Compound  Space group  System  Method  Remark  Result
Mo5Ge3C  P6_3/mcm  geometry optimized at the r²SCAN level  r2SCAN + Boltzmann transport with a constant relaxation time  this method missed its lab check on Hall coefficients for a constant mean free path; so anisotropic that a polycrystal's value can lie far from the mean  295 K ordinary Hall coeff. (low field, B along a, − for electrons, + for holes) 0.526 ×10⁻¹⁰ m³/C; ordinary Hall coefficient R_0 in the low-field limit (T = 295 K, H ∥ c, negative for electrons) -4.66 ×10⁻¹⁰ m³/C; direction-averaged ordinary low-field Hall coefficient R_H at 295 K (negative for electrons) -1.20 ×10⁻¹⁰ m³/C
bare Co(0001) slab  -  bis(ethylcyclopentadienyl)ruthenium adsorbed on a full inhibitor layer of acetic acid (bound by AcOH → C2H3O2* + ½ H2; 6.8 per nm²), less one molecule per cell,, 1.47 nm² periodic slab, gas held at 10 Pa  transition-state theory on r2SCAN+rVV10  not checked against measurements; with estimated vibrations  log10(equilibrium coverage) of the molecularly adsorbed species at 250 °C, as a fraction of sites and with reactions neglected -11.6
Cl impurity at the Σ9 (114)[1-10] symmetric tilt grain boundary in body-centered cubic Mo  -  one solute per 0.84 nm² of boundary area  RPBE  only its sign in r2SCAN was checked against measurements  solute-induced change in the work of separation per solute atom in the Rice-Wang model, lowest-energy site on either fracture surface (negative = embrittling) -4.05 eV
wurtzite AlN with Ca on 12.5% of the cation sites and Si on 12.5% of the cation sites  -  stress-free, one quasi-random Al36Ca6Si6N48 cell, lowest unconstrained path found for polarization reversal in 48 formula units  LDA  not checked against measurements  energy barrier for polarization reversal 70.9 meV per formula unit
ZrO2(-111) (monoclinic, hydroxylated, bridging OH at 4.5 nm⁻²)  -  Hf atom (in C12H33HfN4; bonded to 4 N, and to 2 O of the surface) of reacted Hf(NEtMe)4 (turned into C12H33HfN4 (with H from the slab, on O and Zr)), adsorbed at a surface density of 0.75 × 10¹⁴ per cm²  r2SCAN ΔSCF on r2SCAN+rVV10 geometries  not checked against measurements; other products may be lower; less sure for a transition metal in a compound  Hf 4f7/2 XPS chemical shift vs. Hf bonded to 4 N in TEMAHf vapor 0.56 eV; initial-state part of the Hf 4f7/2 shift (relative to Hf bonded to 4 N in gaseous Hf(NEtMe)4) 1.48 eV; final-state (screening) part of the Hf 4f7/2 shift (relative to Hf bonded to 4 N in gaseous Hf(NEtMe)4) -0.92 eV
Si–N bond-breaking reaction between H3PO4 and SiF3-NH2 (silicon nitride in the cluster approximation) under aqueous conditions  -  with 3 extra explicit water molecules and 1 M etchant, via an associative route  ωB97M-V/C-PCM//B3LYP-D4  this method missed its lab check  ΔG(separated reactants → product complex) at 25 °C -77.5 kJ mol⁻¹
the aqueous cleavage of the Si-O bond of SiF3-OSi(OH)3 (a cluster model of SiO2) by H2PO4⁻  -  3 further explicit waters, etchant at 1 mol/L, associative path  r2SCAN-D4/SMD//B3LYP-D4  this method missed its lab check  reactant-complex free energy at 25 °C, referenced to the free reactants -14.2 kJ mol⁻¹; Gibbs energy change from the separated reactants to the first intermediate (adduct) at 25 °C -32.8 kJ mol⁻¹; Gibbs energy at 25 °C of the second transition state, where the silicon–oxygen bond forms, referenced to infinitely separated reactants -8.2 kJ mol⁻¹; relative free energy at 25 °C of the adduct formed as the second intermediate, with the sum of the isolated reactants set to zero -18.3 kJ mol⁻¹; Int3 adduct free energy vs. free reactants (25 °C) -15.9 kJ mol⁻¹; TS4 Gibbs energy ΔG referenced to the separate reactants at 25 °C (transfer of hydrogen) -5.5 kJ mol⁻¹
amorphous ternary oxide containing indium and gallium in a mole ratio of 3 to 1  -  O atom (bonded to 3 In; 3.61 Å from the defect) at an O vacancy holding one H (charge +1; as H on metal; the missing O was bonded to 3 In and 1 Ga; nearest metals In at 2.1 Å, In at 2.4 Å, In at 2.5 Å, Ga at 3.2 Å and Ga at 3.4 Å)  r2SCAN  not checked against measurements; a learned potential made the glass; includes a lasting rearrangement of the glass; without the cell's charged background, about 0.2 eV higher per unit of positive charge; with the core hole its sign may differ  ΔE_B(O 1s, initial state) with respect to the pristine-film O average -0.08 eV; O 1s BE shift (initial state only, same atom, defective minus pristine) -0.15 eV
amorphous ternary oxide containing indium and gallium in a mole ratio of 1 to 2  -  Ga atom (bonded to 4 O; to 5 O without the defect; 2.03 Å from the defect) at an O vacancy holding one H (charge +1; as H on metal; the missing O was bonded to 1 In and 2 Ga; nearest metals Ga at 1.9 Å, Ga at 2.0 Å, In at 2.3 Å, In at 3.3 Å and Ga at 3.5 Å)  r2SCAN  not checked against measurements; a learned potential made the glass; without the cell's charged background, about 0.2 eV higher per unit of positive charge; with the core hole its sign may differ  ΔE_B(Ga 1s, initial state) with respect to the pristine-film Ga average 0.62 eV; Ga 1s BE shift (initial state only, same atom, defective minus pristine) 0.51 eV
aqueous AlF2(H2O)-OAl(OH)2(H2O) + HCl reaction (Al–O cleavage, Al2O3 cluster model)  -  via initial addition of the incoming ligand to the metal, 1 M etchant as a preformed complex, 3 added explicit waters  LC-ωPBE-D3(BJ)/SMD//B3LYP-D4  this method missed its lab check; includes the metal's uptake of water; the metal may hold too few waters; forms with a further bridge, which can be much lower, were left out  reactant-complex free energy at 25 °C, referenced to the free reactants -37.9 kJ mol⁻¹; free energy of the Al–Cl bond-forming transition state TS1 relative to the isolated reactants at 25 °C -7.0 kJ mol⁻¹; free energy at 25 °C of the intermediate with the bond unbroken and a new non-aqua ligand on the metal centre, relative to the isolated reactants -30.4 kJ mol⁻¹; Gibbs energy at 25 °C of the second transition state, where the aluminum–oxygen bond breaks, referenced to infinitely separated reactants 7.1 kJ mol⁻¹; ΔG(separated reactants → product complex) at 25 °C 0.4 kJ mol⁻¹
gas-phase reaction Y(triaz)3 → Y(triaz)2 + triaz  -  triaz: 1,3-diisopropyltriazenido  PBE0-D3(BJ)  not checked against measurements; the functionals disagree widely  DH_298 (bond dissociation enthalpy) 467.8 kJ mol⁻¹; ΔS_rxn at 298 K and 1 bar 259 J/(mol K)
β-Si3N4  P63/m  Y on Si's site, charge 0, spin 1/2, about Cs symmetry, nucleus: N with 2 Si at 1.73 Å and 1 Y at 2.17 Å, with the most spin  DD-PBE0 on HSE06 geometries  -  ¹⁴N isotropic hyperfine coupling constant 21.4 MHz; ¹⁴N anisotropic hyperfine constant b (A∥ = a + 2b) 33.8 MHz; ¹⁴N quadrupole coupling constant e²qQ/h 4.92 MHz; spin density integrated over the atom's Voronoi cell 0.691 electrons
octafluorocyclobutane adsorbed on bare Rh(111)  -  associative (non-dissociative) adsorption at 1.01 nm⁻²  vdW-DF2  the same calculation in r2SCAN+rVV10 missed its lab check  adsorption energy, negative when adsorption is favourable -0.33 eV
amorphous phase of In-Ga-Zn-O with 4:2:3 cation stoichiometry  -  O atom (bonded to 1 In and 3 Zn; 3.41 Å from the defect) at interstitial H (charge +1; as a hydroxyl; nearest metals Zn at 2.3 Å, Zn at 2.6 Å, Zn at 2.7 Å, In at 2.8 Å and In at 2.8 Å)  HSE06 on r2SCAN geometries  such values missed their lab check; a learned potential made the glass  electric quadrupole coupling constant C_Q of the O-17 nucleus 3.10 MHz
SiHMe3 adsorbed on Si(100)-(2×1), with one H on each dimer atom  -  associative (non-dissociative) adsorption at 0.85 nm⁻²  r2SCAN+rVV10  -  Bader charge on the adsorbate (net, positive for electron loss) -0.01 e; E_vac(after adsorption) − E_vac(before adsorption) -0.18 eV
bare W(110) slab  -  methoxo(methyl)bis(methylcyclopentadienyl)hafnium adsorbed on a full inhibitor layer of aniline (bound by aniline → C6H6N* + ½ H2; 2.0 per nm²), less one molecule per cell,, 1.48 nm² periodic slab, gas held at 10 Pa  transition-state theory on rev-vdW-DF2//r2SCAN+rVV10  not checked against measurements; with estimated vibrations  log10(equilibrium coverage) of the molecularly adsorbed species at 250 °C, as a fraction of sites and with reactions neglected -1.4
gaseous PtCp(OH)⁺  -  doublet, cation of: (cyclopentadienyl)(hydroxo)platinum  ωB97X-D3(BJ)  -  zero-point energy correction 2.677 eV
the gas-phase dissociation SiH3(NiPr2) → SiH3 + NiPr2  -  -  PBE0-D3(BJ)//ωB97X-D3(BJ)  not checked against measurements  0 K bond dissociation energy 3.54 eV
Si2N2O  Cmc2_1  carbon-on-nitrogen substitution next to a carbon-on-nitrogen substitution, charge +1, spin 1/2, about C1 symmetry, nucleus: Si with 1 O at 1.61 Å, 2 N at 1.72 Å and 1 C at 1.87 Å, 1.87 Å from the atom with the most spin  r2SCAN on HSE06 geometries  this charge is never the stable one; the isotropic part lacks core polarization  isotropic hyperfine constant a(²⁹Si) 28.2 MHz; silicon-29 dipolar hyperfine coupling constant (A∥ − A_iso)/2 1.44 MHz
α-cristobalite SiO2(101) surface with 4.9 single silanol groups per nm²  -  C atom (in C6H19N3OTa; bonded to 3 H and N; one of 6 alike) of the adsorbed product of the step O-Ta(NMe2)4* + H2O → O-Ta(NMe2)3(OH)* + HNMe2 (earlier: Ta(NMe2)5 binds at O-H and loses NMe2 as HNMe2), adsorbed at a surface density of 0.61 × 10¹⁴ per cm²  PBEsol ΔSCF on r2SCAN+rVV10 geometries  not checked against measurements; the product may have lower forms  core-level C 1s binding-energy shift (relative to C bonded to 3 H and N in gaseous Ta(NMe2)5) 0.60 eV
the gas-phase dissociative ionization e⁻ + CHI3 → CHI2⁺ + I + 2 e⁻  -  -  CCSD(T)//ωB97X-D3(BJ)  -  thermodynamic threshold (T = 0 K) 9.60 eV
gas-phase dissociative electron attachment e⁻ + Ru(CO)3(CNMe) → Ru(CO)3⁻ + CNMe  -  CNMe: methyl isocyanide  B2GP-PLYP-D3(BJ)//ωB97X-D3(BJ)  not checked against measurements  thermodynamic threshold (T = 0 K) 0.17 eV
dissociative ionization of gaseous RhCl2(NH2) by electron impact to give RhCl2 + NH2⁺ + 2 e⁻  -  -  r2SCAN-D4//ωB97X-D3(BJ)  not checked against measurements; a ground state's spin is unsure  thermodynamic threshold (T = 0 K) 13.39 eV
O_i in a-Ga-Zn-O (Ga:Zn = 1:5)  -  site hosting a peroxo group at defect charge 0, each O bound to two Zn (1.94, 2.00 Å for one and 1.96, 1.97 Å for the other), Fermi level at the bottom of the conduction band, with respect to 1/2 O2  HISS  a learned potential made the glass; not checked against measurements, and a related check on crystals missed; one site in one model  charged-state formation energy (q = 0) 0.61 eV; charged-state formation energy (q = -2) -2.49 eV
2H-phase WS2 (P63/mmc) with 1.56% Br-for-S substitution (dopant concentration 5.7×10²⁰ cm⁻³)  -  ordered uncharged dopants in a bulk layered crystal, r2SCAN+rVV10-optimized lattice of the undoped material, spin-orbit effects ignored  r2SCAN on r2SCAN+rVV10 geometries  not checked against measurements  energy change from undoped to doped crystal for the lowest majority-spin sublevel of the conduction band minimum -0.164 eV; lowest majority-spin CBM sublevel spectral weight 29 %; doping-induced shift of the second-lowest sublevel of the split conduction band edge (majority spin) -0.066 eV; spectral weight of the second-lowest level into which the conduction band edge splits (majority spin) 55 %
aqueous cleavage of the Sn-O bond of Sn(OH)3-OSn(OH)2CH3 (a cluster model of a tin-oxo resist) by HF2⁻  -  3 further explicit waters, etchant at 1 mol/L, a second alternative to the lowest path found, a path on which the metal first binds the new group  r2SCAN-D4/SMD//B3LYP-D4  this method missed its lab check; the metal has fewer neighbors than in many solids, so may react far more easily than its film; the metal may hold too few waters; ωB97M-V's barriers on metals are below measured ones; forms with a further bridge, which can be much lower, were left out  Gibbs free energy of activation ΔG‡ at 25 °C for the greatest climb from the reactants or any previously reached minimum 56.5 kJ mol⁻¹
gas-phase reaction HfCp2Cl2 + HF → HfCpFCl2 + CpH  -  -  r2SCAN-D4//PBE0-D3(BJ)  not checked against measurements  heat of reaction at 298 K (ΔH, negative if exothermic) -47.2 kJ mol⁻¹
amorphous ternary oxide containing indium and gallium in a mole ratio of 1 to 1  -  O atom (bonded to 2 In and 1 Ga; 3.56 Å from the defect) at interstitial H (charge -1; as a hydroxyl; nearest metals In at 2.6 Å, In at 2.7 Å, Ga at 2.8 Å, In at 2.8 Å and In at 3.0 Å)  LAK on r2SCAN geometries  such values missed their lab check; a learned potential made the glass; the structure isn't a minimum in HSE06; metals trap two of the electrons, and in HSE06 such forms are almost never as stable as charge +1; includes a lasting rearrangement of the glass  electric quadrupole coupling constant C_Q of the O-17 nucleus 4.50 MHz
bixbyite In2O3  Ia-3  vanadium-on-indium substitution, In site with O coordination number 6 and average bond distance 2.19 Å, supercell moment 0 μB for charge +2, 1 μB for charge +1  HISS  the host also self-traps holes; such values missed their lab check  vertical emission energy for radiative hole capture at charge state +1 0.41 eV; vertical optical transition energy for hole ionization at q = +2 2.93 eV
Ca2Pd2Ga  C2/c  r2SCAN structure, axes b < c < a  HSE06 + Boltzmann transport with a constant mean free path  not checked against measurements  orbital magnetoresistance with the field perpendicular to the current (three-axis average, field × mean free path = 100 T nm) 2.5 %; orbital magnetoresistance with the field perpendicular to the current (three-axis average, field × mean free path = 1000 T nm) 48 %; orbital Δρ_∥/ρ_0 averaged over three axes at Bℓ = 100 T·nm 1.3 %; orbital Δρ_∥/ρ_0 averaged over three axes at Bℓ = 1000 T·nm 25 %
bare a-InGaZnO4 surface  -  N atom (bonded to 3 Si, and to Zn of the surface) of intact adsorbed trisilylamine, adsorbed at a surface density of 0.86 × 10¹⁴ per cm²  HSE06 ΔSCF on r2SCAN+rVV10 geometries  not checked against measurements; one small patch, and a learned potential made the glass; at best metastable, as a reacted form is lower  XPS chemical shift of N 1s vs. N bonded to 3 Si in SiH3(NSi2H6)(g) -0.22 eV
F-43m InAs host with silicon incorporated at 3.12% of the indium lattice positions (5.6×10²⁰ cm⁻³)  -  periodic dopant array, charge state q = 0, cell fixed to the undoped r2SCAN+rVV10 lattice, no SOC  HSE06 on r2SCAN geometries  not checked against measurements; the sampled k-points may miss some valleys  Fermi energy measured from the bottom of the conduction band in the dopant-free host with as many added electrons and a uniform neutralizing background 1.378 eV